We ran DFT (PBEsol) on Bi2BrLiSr (space group P4/nmm) and found that its density is 6.94 g/cm³ and its states at Fermi level is 0.32 per eV per atom.